Calculated properties

ε-tricobalt nitride; SCAN; calculated energy gap 0.00 eV
SnGeSi4 in Pmma, 2 + 2 superlattice; GFN1-xTB (tight binding); bulk modulus B 78 GPa
Ruddlesden–Popper Li2SrTa2O7 in I4/mmm; DFT-PBEsol; hole effective mass (harmonic mean over directions) 1.520 mₑ
MnP-type palladium monosilicide in Pnma; PET-OMAD-S (machine-learned potential); formation energy -0.63 eV atom⁻¹; vs experiment: formation enthalpy -57.8 kJ/mol
orthorhombic As1 Ge1 Mg1 P1 in I212121, periodic 1/1 multilayer; DFT-PBE; volume per atom 24.3 Å^3/atom
orthorhombic As2 In3 P1 in Imm2; DFT-PBEsol; volumetric mass density 5.334 g/cm^3; average nearest-neighbor distance 2.578 Å; lattice parameter a 4.256 Å; b-axis length 12.77 Å; c 6.017 Å; average distance from P to its 4 nearest neighbors 2.558 Å
trigonal Ni2 Rh1 Ru1 in P3m1; DFT-PBEsol; formation energy 0.10 eV atom⁻¹
gallium(II) sulfide, two-dimensional crystal, two monolayers in the same orientation, sulfur above sulfur; r2SCAN+D3(BJ); EA 3.82 eV
molybdenum disulfide, two-dimensional crystal, 180°-twisted bilayer, S-on-S stacking; DFT (LDA); ionization potential 5.91 eV
monoclinic Al1 As1 Ga1 P1 in Pm, periodic 3/3 multilayer; GLLB-SC; hole effective mass (harmonic mean over directions) 0.308 mₑ
Hf2CoP in P21/m; DFT-r2SCAN; near-Fermi-level density of states (DOS, window half-width ≈ 0.4 eV) 0.684 states/eV per atom
trigonal As1 Ga3 Sb2 in P3m1; PBE+D3 (remark: doubtful); near-Fermi-level density of states (DOS, window half-width ≈ 0.4 eV) 0.053 states/eV per atom